Within HSE06 + a hydrogenic model with r2SCAN's band mass, substitutional Cd on the Ga site (Cd_Ga) in luzonite AlGa₃As₄ in P4̄3m (ordered phase of the alloy) (remark: not checked against measurements) is found to have a transition level above valence band (0/-1) of 0.04 eV and a transition level below conduction band (0/-1) of 1.63 eV.

Substitutional Li on the Hf site (Li_Hf) in t-HfO₂ was studied in r2SCAN with HSE06 band edges (remark: not converged with the cell's size; the host's gap may be too narrow; the carriers probably lie mostly on the host's atoms), where its transition level above valence band (+2/+1) equals 0.76 eV, its transition level below conduction band (+2/+1) equals 5.61 eV, its transition level above valence band (+1/-1) equals 1.49 eV, its transition level below conduction band (+1/-1) equals 4.88 eV, its transition level above valence band (-1/-3) equals 1.57 eV and its transition level below conduction band (-1/-3) equals 4.79 eV.

Within HSE06, substitutional Pt on the Hf site (Pt_Hf) in ZrHfO₄ in P2₁ (ordered phase of the alloy) (remark: spin-orbit coupling matters here, and is left out; less sure for a partly filled d or f shell; a charge may not be stable; the carriers may be the host's own; the host's gap may be too narrow) is found to have a transition level above valence band (+2/+1) of 0.27 eV and a transition level below conduction band (+2/+1) of 5.46 eV.

Within G0W0@r2SCAN + r2SCAN relaxation energies, substitutional C on the Zn site (C_Zn) in zinc-blende ZnS (remark: the host's gap may be too narrow; not converged with the cell's size; not checked against measurements) is found to have a transition level above valence band (+2/+1) of 1.05 eV, a transition level above valence band (+1/0) of 1.91 eV and a transition level above valence band (0/-1) of 2.59 eV.

Substitutional Mn on the Mo site (Mn_Mo) in 2H-MoSe₂ was studied in HSE06 (remark: less sure for a partly filled d or f shell; a charge may not be stable; this method missed its lab check), where its transition level above valence band (-1/-3) equals 1.15 eV and its transition level below conduction band (-1/-3) equals 0.26 eV.

Within r2SCAN with HSE06 band edges, substitutional vanadium on the Ga site in CuAu-ordered AlGaAs₂ (ordered phase of the alloy) (remark: less sure for a partly filled d or f shell; this method missed its lab check) is found to have a transition level above valence band (0/-1) of 1.57 eV and a transition level below conduction band (0/-1) of 0.27 eV.

Within HSE06, Ag on Si's site in α-quartz SiO2 in P3221 (remark: less sure for a partly filled d or f shell; the carriers may be the host's own; a charge may not be stable; the host's gap may be too narrow) is found to have a transition level above valence band (+3/+2) of 0.46 eV and a transition level below conduction band (+3/+2) of 7.37 eV.

Al on Si's site next to B on Si's site in HfSiO4 in I41/amd (in its lowest form at each charge) was studied in HSEsol (remark: not checked against measurements), where its transition level above valence band (0/-1) equals 1.33 eV, its pressure coefficient of the transition level's height above the valence band (0/-1) equals -25 meV/GPa and its pressure coefficient of the transition level's depth below the conduction band (0/-1) equals 48 meV/GPa.

Substitutional Bi on the La site (Bi_La) in hexagonal La₂O₃ in P3̄m1 (total magnetic moment 0 μB for q = 0 and 1 μB for q = -1, metastable configuration at q = 0) was studied in HSE06 (remark: one charge is never the lowest (negative U)), where its transition level above valence band (0/-1) equals 4.01 eV and its transition level below conduction band (0/-1) equals 1.23 eV.

Within DD-r2SCAN, S on N's site next to a vacancy of Al in wurtzite AlN in P63mc (net spin 3 μB at charge +1 and 2 μB at charge 0) (remark: the spin is unsure) is found to have a transition level above valence band (+1/0) of 2.15 eV and a transition level below conduction band (+1/0) of 4.50 eV.

manganese atom replacing platinum in a free-standing 1T-PtSe₂ monolayer was studied in rev-vdW-DF2 (remark: such values missed their lab check), where its transition level above valence band (0/-1) equals 1.53 eV, its transition level below conduction band (0/-1) equals -0.23 eV, its transition level relative to the vacuum level (0/-1) equals -4.33 eV, its transition level above valence band (-1/-2) equals 2.26 eV, its transition level below conduction band (-1/-2) equals -0.96 eV and its transition level relative to the vacuum level (-1/-2) equals -3.60 eV.

Within HSE06, Cu on B's site in BN in F-43m (net spin 2 μB at charge 0 and 1 μB at charge -1, in a metastable form at charge 0) is found to have a transition level above valence band (0/-1) of 1.86 eV and a transition level below conduction band (0/-1) of 3.93 eV.

Within HSE06, an interstitial C atom (Cᵢ) in zinc-blende GaAs in F4̄3m (most stable configuration of each charge state) (remark: the spin is unsure) is found to have a transition level above valence band (+1/0) of 0.55 eV, a pressure coefficient of the transition level's height above the valence band (+1/0) of -5 meV/GPa and a pressure coefficient of the transition level's depth below the conduction band (+1/0) of 122 meV/GPa.

a vacancy of Mo beside O on Te's site in free-standing monolayer 2H-MoTe2 was studied in r2SCAN+rVV10+SOC (remark: such values missed their lab check), where its transition level above valence band (+1/0) equals -0.10 eV, its transition level below conduction band (+1/0) equals 1.13 eV, its transition level relative to the vacuum level (+1/0) equals -5.04 eV, its transition level above valence band (0/-1) equals 0.56 eV, its transition level below conduction band (0/-1) equals 0.47 eV and its transition level relative to the vacuum level (0/-1) equals -4.38 eV.

Substitutional Pd on the Y site (Pd_Y) in Al₃YN₄ in Cm (ordered phase of the alloy) was studied in G0W0@r2SCAN + r2SCAN relaxation energies (remark: less sure for a partly filled d or f shell; a charge may not be stable; an unsure finite-size correction; the carriers may be the host's own; the host's gap may be too narrow; not converged with the cell's size; not checked against measurements), where its transition level above valence band (+3/+2) equals 0.11 eV.

A complex of substitutional Mg on the Ga site and substitutional Be on the Ga site (Mg_Ga–Be_Ga) in beta-Ga₂O₃ (most stable configuration of each charge state) was studied in DD-r2SCAN (remark: the pair may not be bound; not checked against measurements), where its transition level above valence band (-1/-2) equals 2.41 eV, its pressure coefficient of the transition level's height above the valence band (-1/-2) equals -2 meV/GPa and its pressure coefficient of the transition level's depth below the conduction band (-1/-2) equals 47 meV/GPa.

Within r2SCAN, a complex of a Si-site vacancy and a C antisite on the Si site (V_Si–C_Si) in 4H-SiC in P6₃mc (most stable configuration of each charge state) (remark: the spin is unsure; its two charges lie on unlike sites or axes; not checked against measurements) is found to have a transition level above valence band (0/-1) of 1.06 eV, a pressure coefficient of the transition level's height above the valence band (0/-1) of -1 meV/GPa and a pressure coefficient of the transition level's depth below the conduction band (0/-1) of 3 meV/GPa.

Substitutional C on the O site (C_O) in wurtzite ZnO in P6₃mc (total magnetic moment 1 μB for q = +3 and 0 μB for q = +2, metastable configuration at q = +3) was studied in HSE06 (remark: one charge is never the lowest (negative U)), where its transition level above valence band (+3/+2) equals 0.96 eV and its transition level below conduction band (+3/+2) equals 1.58 eV.

Bi on Si's site next to interstitial Si in diamond cubic Si in Fd-3m (in its lowest form at each charge) was studied in HSE06, where its transition level above valence band (0/-1) equals 0.88 eV, its pressure coefficient of the transition level's height above the valence band (0/-1) equals -13 meV/GPa and its pressure coefficient of the transition level's depth below the conduction band (0/-1) equals -4 meV/GPa.

Within HSE06, a complex of substitutional Ge on the Si site and substitutional C on the Si site (Ge_Si–C_Si) in beta-Si₃N₄ in P6₃/m (total magnetic moment 1 μB for q = +1 and 0 μB for q = 0, metastable configuration at q = 0) is found to have a transition level above valence band (+1/0) of 0.59 eV and a transition level below conduction band (+1/0) of 5.17 eV.

A vacancy of O in θ-Al2O3 in C2/m (on the O site with 3 Al neighbours at a mean 1.83 Å, net spin 0 μB at charge +2 and 1 μB at charge +1) was studied in DD-r2SCAN (remark: one charge is never the lowest (negative U)), where its transition level above valence band (+2/+1) equals 4.75 eV and its transition level below conduction band (+2/+1) equals 3.90 eV.

Substitutional Ir on the Ga site (Ir_Ga) in wurtzite GaN in P6₃mc (most stable configuration of each charge state) was studied in HSE06 (remark: not checked against measurements), where its transition level above valence band (+1/0) equals 1.94 eV, its pressure coefficient of the transition level's height above the valence band (+1/0) equals 4 meV/GPa and its pressure coefficient of the transition level's depth below the conduction band (+1/0) equals 34 meV/GPa.

Within HSE06, Ag on Nb's site in ferroelectric LiNbO3 in R3c (remark: less sure for a partly filled d or f shell; an unsure finite-size correction; a charge may not be stable; the carriers may be the host's own; the host's gap is unsure) is found to have a transition level above valence band (+6/+5) of 0.40 eV and a transition level below conduction band (+6/+5) of 4.73 eV.

Within r2SCAN with HSE06 band edges + a hydrogenic model with r2SCAN's band mass, Y on Mg's site in MgZn3Se4 in P-43m (an ordered alloy) (remark: the host's gap may be too narrow; this method missed its lab check) is found to have a transition level above valence band (+1/0) of 2.61 eV and a transition level below conduction band (+1/0) of 0.03 eV.

Within G0W0@r2SCAN + r2SCAN relaxation energies, substitutional Br on the F site (Br_F) in cubic CaF₂ (remark: an unsure finite-size correction; a charge may not be stable; the host's gap may be too narrow; not converged with the cell's size; not checked against measurements) is found to have a transition level above valence band (+2/+1) of 3.29 eV.

Within r2SCAN with HSE06 band edges, substitutional Re on the Al site (Re_Al) in yttrium aluminum garnet (Al₅Y₃O₁₂) (lattice site of multiplicity 16 and Wyckoff letter a, bonded to 6 O, bond lengths averaging 1.92 Å) (remark: spin-orbit coupling matters here, and is left out; less sure for a partly filled d or f shell; a charge may not be stable; the host's gap may be too narrow) is found to have a transition level above valence band (0/-1) of 5.47 eV, a transition level below conduction band (0/-1) of 0.78 eV, a transition level above valence band (-1/-2) of 5.66 eV and a transition level below conduction band (-1/-2) of 0.60 eV.

An interstitial Pt atom (Ptᵢ) in AlSb in F4̄3m was studied in r2SCAN+rVV10 with HSE06 band edges (remark: a lower state may be missing; spin-orbit coupling matters here, and is left out; less sure for a partly filled d or f shell; a charge may not be stable), where its transition level above valence band (0/-2) equals 1.47 eV and its transition level below conduction band (0/-2) equals 0.29 eV.

An interstitial Mn atom (Mnᵢ) in B₄C in Cm was studied in r2SCAN with HSE06 band edges (remark: a lower state may be missing; less sure for a partly filled d or f shell; the host's gap may be too narrow), where its transition level above valence band (+2/+1) equals 1.14 eV, its transition level below conduction band (+2/+1) equals 2.66 eV, its transition level above valence band (+1/0) equals 1.81 eV, its transition level below conduction band (+1/0) equals 1.98 eV, its transition level above valence band (0/-1) equals 2.76 eV and its transition level below conduction band (0/-1) equals 1.04 eV.

Within HSE06, Ta on W's site in 2H-WSe2 in P63/mmc (remark: spin-orbit coupling matters here, and is left out; may be too deep; less sure for a partly filled d or f shell; this method missed its lab check) is found to have a transition level above valence band (0/-1) of 0.15 eV.

a single F adatom on a free-standing 2H-WS₂ monolayer biaxially strained by −2% (compressive) was studied in dielectric-dependent range-separated hybrid r2SCAN (remark: such values missed their lab check), where its transition level above valence band (+1/0) equals 0.75 eV, its transition level below conduction band (+1/0) equals 2.38 eV, its transition level relative to the vacuum level (+1/0) equals -5.61 eV, its transition level above valence band (0/-1) equals 1.49 eV, its transition level below conduction band (0/-1) equals 1.64 eV and its transition level relative to the vacuum level (0/-1) equals -4.87 eV.

Within G0W0@r2SCAN + r2SCAN+rVV10 relaxation energies, interstitial H in Mg3CdTe4 in P-43m (an ordered alloy) (remark: a lower state may be missing; spin-orbit coupling matters here, and is left out; the host's gap may be too narrow; not converged with the cell's size; not checked against measurements) is found to have a transition level above valence band (+1/-1) of 1.62 eV.

Within HSE06 + a hydrogenic model with r2SCAN's band mass, interstitial Li in tetragonal PbTiO3 in P4mm (remark: a lower state may be missing; the host's gap is unsure; this method missed its lab check) is found to have a transition level above valence band (+1/0) of 3.10 eV and a transition level below conduction band (+1/0) of 0.01 eV.